Crystal, Symmetry, System, Method, Extinction ratio of the wire-grid polariser at a wavelength of 365 nm [dB], Transmittance of the wire-grid polariser at a wavelength of 365 nm [%]
SrPd₈Cu₄, "I4/mmm, no. 139", -, "Meep, on r2SCAN", 27.2, 66
Fe2TiGa, Fm-3m, "gap: HSE06, wavelength: 365, period: 100, width: 30, height: 150", "Meep, on r2SCAN", 40.3, 64
Fe6Ga2B, P-62m, -, "Meep, on r2SCAN", 27.6, 66
Zr3AlN, Cmcm, -, "Meep, on r2SCAN", 27.5, 65
Mn₆AlSi, "C2/m, no. 12", "gap: HSE06, wavelength: 365, period: 100, width: 30, height: 150", "Meep, on r2SCAN", 29.2, 66
CuMnVO₄, "Cmcm, no. 63", -, "Meep, on r2SCAN+U with the gap of HSE06", 10.1, 78
CsCl-type PdBe, -, -, "Meep, on r2SCAN", 21.8, 64
Mg2Ga, P-62c, -, "Meep, on r2SCAN", 28.7, 81
rock-salt PrN, Fm-3m, -, "Meep, on r2SCAN with the gap of HSE06", 12.0, 73
TiRu₃O₈, "Immm, no. 71", -, "Meep, on r2SCAN", 15.9, 69
Ag₂HfIn, "Fm3̄m, no. 225", -, "Meep, on r2SCAN", 35.0, 65
SbTe₂, "P3̄m1, no. 164", -, "Meep, on r2SCAN+D4", 34.9, 72
V₃MoO₆, "R3, no. 146", -, "Meep, on r2SCAN+U with the gap of HSE06", 7.6, 80
BaSrMo₂O₆, "P4/mmm, no. 123", -, "Meep, on r2SCAN", 0.7, 93
Li7W5O16, P1, -, "Meep, on r2SCAN+U with the gap of HSE06", 3.7, 88
HfCo3Al2, P-3m1, -, "Meep, on r2SCAN", 30.0, 65